First-principles data

PET-OMAD-S (machine-learned potential) predicts that the neutral indium self-interstitial (Inᵢ) in Na₃AuIn₂ (Fd3̄m, no. 227) (24-atom supercell, referenced to the pure elements) has a defect formation energy of 0.7 eV.